zinc blende Ge0.5Si0.5, Ni at the Ge position (Ni_Ge) / DFT-r2SCAN / Bader charge of the Ni atom (defect charge 0): -0.66 e / Bader charge of the Ni atom (defect charge -1): -0.71 e / Bader charge of the Ni atom (defect charge -2): -0.87 e
B4C (space group Cm), interstitial Ni / DFT-r2SCAN / Bader charge of the Ni atom (defect charge +2): 0.57 e / Bader charge of the Ni atom (defect charge +1): 0.36 e / Bader charge of the Ni atom (defect charge 0): 0.19 e / Bader charge of the Ni atom (defect charge -2): 0.27 e
adsorbate-free NiO(100), top Ni atom (originally bonded to 5 O) carrying 1 hfac (the surface has 1 H on its O atoms), 1.38 nm² cell / r2SCAN+rVV10 / Bader charge of the Ni atom: 1.29 e / total Bader charge of the ligands: -0.86 e / outward displacement of the Ni atom: 0.08 Å / length of the Ni atom's shortest bond to the surface: 2.03 Å / number of the Ni atom's remaining bonds to the surface: 5
wurtzite CdS (space group P63mc), interstitial Ni / r2SCAN+rVV10 / Bader charge of the Ni atom (defect charge +2): 0.75 e / Bader charge of the Ni atom (defect charge +1): 0.45 e / Bader charge of the Ni atom (defect charge 0): 0.12 e
NiF2 (110), top Ni atom (originally bonded to 5 F) carrying 1 hfac (the surface has 1 F fewer), 1.20 nm² cell / r2SCAN+rVV10 / Bader charge of the Ni atom: 1.49 e / total Bader charge of the ligands: -0.73 e / outward displacement of the Ni atom: 0.06 Å / length of the Ni atom's shortest bond to the surface: 1.98 Å / number of the Ni atom's remaining bonds to the surface: 5
Ni on Se's site in free-standing monolayer 2H-MoSe2 / DFT-HSE06 (remark: such sites, shapes and spins missed their lab check) / Bader charge of the Ni atom (charge -1): 0.12 e / net spin moment (charge -2): 2 μB / distance from the Ni atom to its nearest neighbour, Mo (charge -2): 2.51 Å / Bader charge of the Ni atom (charge -2): 0.04 e
diamond (C), substitutional Ni dopant (Ni_C) / DFT-r2SCAN / Bader charge of the Ni atom (defect charge +2): 0.66 e / Bader charge of the Ni atom (defect charge +1): 0.66 e / Bader charge of the Ni atom (defect charge -1): 0.65 e / Bader charge of the Ni atom (defect charge -2): 0.55 e
anatase TiO2 (space group I41/amd), interstitial Ni / DFT-r2SCAN (remark: this charge state isn't settled) / Bader charge of the Ni atom (defect charge +2): 1.06 e
NiCl2 (10-14), top Ni atom (originally bonded to 5 Cl) carrying 2 py (py = pyridine), 1.44 nm² cell / r2SCAN+rVV10 / Bader charge of the Ni atom: 1.16 e / total Bader charge of the ligands: 0.23 e / outward displacement of the Ni atom: 1.58 Å / length of the Ni atom's shortest bond to the surface: 2.34 Å / number of the Ni atom's remaining bonds to the surface: 3
cassiterite (SnO2), Ni at the Sn position (Ni_Sn) / DFT-r2SCAN (remark: this charge state isn't settled) / Bader charge of the Ni atom (defect charge +2): 1.58 e / Bader charge of the Ni atom (defect charge -1): 1.53 e
alpha-AlF3 (space group R-3c), Ni at the Al position (Ni_Al) / DFT-r2SCAN (remark: this charge state isn't settled) / Bader charge of the Ni atom (defect charge 0): 1.93 e